r2SCAN with spin-orbit coupling, by independent particles and with the shift to HSE06's gap, at long wavelengths gives Na3Cu3SeS2 [Cmcm] (gap: HSE06, wavelength: 589, thickness: 500) a long-wavelength refractive index (IPA + SOC) of 2.45 and a Δn(ω→0) (IPA+SOC) of 0.478.

r2SCAN with spin-orbit coupling, by independent particles and with the shift to HSE06's gap, at long wavelengths gives triclinic Tc2BiLaO10 [P1] (gap: HSE06, wavelength: 589, thickness: 500) a long-wavelength refractive index (IPA + SOC) of 2.21 and a Δn(ω→0) (IPA+SOC) of 0.047.

r2SCAN with spin-orbit coupling, by independent particles and with the shift to HSE06's gap, at long wavelengths gives orthorhombic NbLuO3 [Ima2] (gap: HSE06, wavelength: 589, thickness: 500) a long-wavelength refractive index (IPA + SOC) of 2.59 and a Δn(ω→0) (IPA+SOC) of 0.669.